crystal  symmetry  functional  result
LaPO4  P21/c  r²SCAN  elastic tensor component C44 46.8 GPa; elastic tensor component C55 44.6 GPa; elastic tensor component C66 47.3 GPa; elastic tensor component C15 -3.0 GPa; elastic tensor component C25 -16.4 GPa; elastic tensor component C35 -16.6 GPa
Ta5N6  P63/mcm  HSE  calculated energy gap including spin-orbit interaction 0.00 eV
YRu2GeSi  I4mm  r²SCAN  intraband plasma frequency 4.50 eV; √⟨v_F²⟩ 5.67 ×10⁵ m/s; ρλ 14.3 ×10⁻¹⁶ Ω m²; min. plasma freq. 3.98 eV; plasma frequency along the direction where it is highest 5.39 eV; ρλ along the most favorable axis 10.4 ×10⁻¹⁶ Ω m²
monoclinic CeFe2GeO6  #12  HSE  largest sphere-integrated Fe moment magnitude 3.30 Bohr magnetons
gillespite (BaFeSi4O10)  -  r2SCAN+U  conduction-band effective mass 0.55 m0
tetragonal V3Mn2Fe  #123  r²SCAN  real relative permittivity (n² − k²) at 633 nm 7.6; imaginary permittivity ε″ at 633 nm 20
Sc12Co5Bi  Immm  r²SCAN  nearest-neighbour Co–Co distance 2.14 Å; distance between the nearest scandium and cobalt atoms 2.48 Å; distance between the nearest scandium and bismuth atoms 3.15 Å
monoclinic GdCI  #12  r2SCAN+rVV10  E_form -1.04 eV per atom
monoclinic Mn2F5  #15  r2SCAN+U  E_form -2.81 eV per atom
orthorhombic V2WMo3  #65  r²SCAN  ⟨q_Bader⟩(V) 0.69 e; ⟨q_Bader⟩(W) -0.61 e; ⟨q_Bader⟩(Mo) -0.26 e
monoclinic Tl2Te3  #9  r2SCAN+rVV10 shifted to the HSE06 gap  n_∞ 4.19; high-frequency relative permittivity 17.5; optical constant n at 589 nm 4.45; optical birefringence (λ → ∞) 1.240; birefringence (λ = 589 nm) 1.218; direct optical absorption onset E_onset at 1 μm⁻¹ 1.21 eV
Rb6OsF12  R-3  r²SCAN  distance between the nearest osmium and fluorine atoms 1.89 Å; distance between the nearest rubidium and fluorine atoms 2.63 Å
TaWSe4  P-6m2  r2SCAN+rVV10  real relative permittivity (n² − k²) at 633 nm 12; imaginary permittivity ε″ at 633 nm 4.0
orthorhombic SrPd5P2  #71  r²SCAN  lightness (L*) 74; CIELAB a* -2; b* (CIELAB color) 4; chroma (C*_ab) 4
trigonal Ti2Cu4Zn3  #164  r²SCAN  density of states at the Fermi level 0.39 per eV per atom
PrAlH6  R-3m  r²SCAN  m*_DOS (electrons) 0.39 m0; effective density of states in the conduction band at 300 K 6e+18 cm^-3; spacing of the two lowest CBs 1.28 eV; m_h* 0.80 m0; density of states effective mass of holes 2.2 m0; hole effective density of states (Nv) at 300 K 8.4e+19 cm^-3
monoclinic Li2Mn3AlO8  #12  r2SCAN+U  distance between the nearest manganese and oxygen atoms 1.89 Å; distance between the nearest aluminum and oxygen atoms 1.90 Å; distance between the nearest lithium and oxygen atoms 1.91 Å
monoclinic Sr3Pt2In3  #12  r²SCAN  imaginary part of the interband dielectric function at 0.5 eV 71; imaginary part of the interband dielectric function at 0.75 eV 46; imaginary part of the interband dielectric function at 1 eV 35; imaginary part of the interband dielectric function at 1.25 eV 23; imaginary part of the interband dielectric function at 1.5 eV 17; imaginary part of the interband dielectric function at 2 eV 10
tetragonal Ti2RuRh  #123  r²SCAN  distance between the nearest titanium and ruthenium atoms 2.65 Å; distance between the nearest titanium and rhodium atoms 2.67 Å
monoclinic Sr3OS2  #15  r²SCAN  elastic tensor component C46 -0.6 GPa
monoclinic TaNi2Pt6  #12  r²SCAN  elastic tensor component C46 7.1 GPa
monoclinic Pd8AuBi2  #12  r²SCAN  imaginary part of the interband dielectric function at 0.5 eV 104; imaginary part of the interband dielectric function at 0.75 eV 65; imaginary part of the interband dielectric function at 1 eV 47; imaginary part of the interband dielectric function at 1.25 eV 33; imaginary part of the interband dielectric function at 1.5 eV 27; imaginary part of the interband dielectric function at 2 eV 20
tetragonal TiZn12  #139  r²SCAN  nearest-neighbour Zn–Zn distance 2.51 Å; distance between the nearest titanium and zinc atoms 3.00 Å
trigonal NaRhTe2  #164  r2SCAN+rVV10  m*_DOS (electrons) 0.91 m0; effective density of states in the conduction band at 300 K 2.2e+19 cm^-3; spacing of the two lowest CBs 0.67 eV; m_h* 0.65 m0; density of states effective mass of holes 2.7 m0; hole effective density of states (Nv) at 300 K 1.1e+20 cm^-3